Calculated properties

[DFT (PBEsol)] AlZr₃ (space group Pm3̄m, no. 221): formation energy per atom = -0.3 eV per atom